First-principles data

According to an optimally tuned hybrid with spin-orbit coupling, monoclinic InGaO3 has a calculated band gap Eg of 4.23 eV. Experimentally, it has a band gap of 3.3 eV (β-Ga2O3 type, approximate).